Measurements on PbTe (Fm-3m) find a density of 8.16 g/cm³ (300 K) and a cohesive energy of 465 kJ/mol (heats of formation). Calculations on rock-salt PbTe in Fm-3m with r2SCAN+rVV10 yield a density of 8.13 g/cm³, an energy above competing phases of -282 meV/atom and a cohesive energy of 3.29 eV/atom. Calculations on LiSrSb in P-62m with r2SCAN, averaged at 300 K yield a mean hole mass of 0.32 mₑ. Calculations on rhombohedral BaCaAc2Te4 in R-3m with r2SCAN+rVV10 yield a magnetic moment of 0.00 μB per atom. With r2SCAN, we obtain for orthorhombic KBaNbO4 in Pnma a formation energy of -2.88 eV per atom. With r2SCAN+rVV10, we obtain for rhombohedral Ca2MgN in R-3m a density of 2.07 g/cm³, an energy above competing phases of 58 meV/atom, a cohesive energy of 3.42 eV/atom and a states at Fermi level of 0.31 per eV per atom. Calculations on monoclinic W2O5Cl2 in C2/m with r2SCAN+D4 yield a volume of 17.8 Å³ per atom. Calculations on orthorhombic Ba2Pt2Si in Immm with r2SCAN yield a formation energy of -0.81 eV per atom. With r2SCAN, we obtain for cubic Ca3Sc2Ti3O12 in Ia-3d an electronic permittivity of 3.93, a lowest optical vibration at Γ of 107 cm⁻¹, a highest vibration at Γ, with the longitudinal shift of 851 cm⁻¹ and a mean frequency of the polar vibrations of 235 cm⁻¹.